Simulation summary

At the r2SCAN+rVV10 level, adsorbed CH₂ on TMS-capped α-cristobalite SiO₂(101), 2.4 O-TMS/nm² and 2.4 OH/nm² (not dissociated, surface concentration 0.61E14 cm-2) (remark: distant slab atoms move, so it may depend on the cell's size; one of several forms of this termination; at best metastable, as a reacted form is lower in r2SCAN+rVV10) shows a deformation energy of the surface of 0.06 eV, a deformation energy of the adsorbate of 0.00 eV, an interaction energy of the deformed adsorbate and surface of -0.31 eV, a nonlocal dispersion term of the adsorption energy of -0.15 eV, a zero-point energy change on adsorption of 0.06 eV and a highest harmonic wavenumber of the adsorbate of 3344 cm-1.